In substituting for one Cu atom in the first layer of the Cu(110) surface
functional: rev-vdW-DF2
In height above the topmost atoms of the clean surface: 0.59 Å
off-site displacement of In: 0.59 Å
In–Cu nearest-neighbour distance: 2.65 Å
q_Bader(In): 0.30 e
largest host-lattice atomic displacement u_max: 0.05 Å